First-principles data

crystal & system & theory & remark & (-1/+1) thermodynamic transition level below the conduction band edge [eV] & (-1/+1) thermodynamic transition level above the valence band edge [eV] \\
\hline
nitrogen incorporated in place of oxygen in an amorphous InGaZnO$_{4}$ network quenched at 270 kelvin per picosecond & O site with Ga–O = 1.84 Å, Zn–O = 2.05, 2.18 Å and In–O = 2.14 Å before defect formation & DD-PBE0 & a learned potential made the glass; not checked against measurements, and a related check on crystals missed; one site in one model & 1.68 & 1.66 \\